First-principles data

TaNbMn [Imma], FM spin arrangement
functional: r²SCAN
remark: doubtful: it includes the strain energy of another functional's geometry
heat of formation: 0.09 eV per atom

Zr$_{4}$GaSi [I422]
functional: optPBE-vdW
heat of formation: -0.60 eV per atom

FeCoPtMn$_{5}$ [Pmm2]
functional: GGA-PBEsol
remark: doubtful
heat of formation: -0.12 eV per atom

MgPb$_{2}$ZnTe$_{4}$ [I$\bar{4}$]
functional: WC
remark: doubtful: it includes the strain energy of another functional's geometry
heat of formation: -0.32 eV per atom

CoNi$_{2}$In [I$\bar{4}$m2]
functional: r2SCAN+rVV10
remark: doubtful: it includes the strain energy of another functional's geometry
heat of formation: 0.08 eV per atom

ZrSi$_{4}$C$_{5}$ [R3m]
functional: r²SCAN
heat of formation: -0.21 eV per atom

ZrMoN2 [P4/mmm]
functional: RPA@PBEsol
remark: doubtful: it includes the strain energy of another functional's geometry
heat of formation: -0.94 eV per atom

Hf$_{2}$CoPd$_{9}$ [P4/mmm]
functional: PET-OMat-S (machine-learned potential)
heat of formation: -0.57 eV per atom

In$_{3}$GaAs$_{2}$Sb$_{2}$ [Pmm2]
functional: N12
heat of formation: -0.10 eV per atom

Bi$_{6}$S$_{2}$Te$_{7}$ [C2/m]
functional: LDA
remark: doubtful: it includes the strain energy of another functional's geometry
heat of formation: -0.25 eV per atom

TiV$_{2}$C$_{2}$ [R$\bar{3}$m]
functional: RPA@r2SCAN
heat of formation: -0.66 eV per atom

Cd$_{2}$Hg$_{2}$STe$_{3}$ [P3m1]
functional: r²SCAN
heat of formation: -0.37 eV per atom

TaSbO$_{5}$ [Pmc2$_{1}$]
functional: GGA-PBEsol
heat of formation: -2.10 eV per atom

NaZn$_{2}$AlSe$_{4}$ [I$\bar{4}$2m]
functional: r²SCAN
heat of formation: -0.99 eV per atom

MnFeAu$_{4}$Ga$_{2}$ [P4/mmm]
functional: MACE-MPA-0 (machine-learned potential)
remark: doubtful: it relaxed to a cell whose proportions differ from the given one's by over 8%
heat of formation: -0.04 eV per atom

CoNiGe$_{2}$Si$_{2}$ [R3m]
functional: vdW-DF2
remark: doubtful: it includes the strain energy of another functional's geometry
heat of formation: 0.16 eV per atom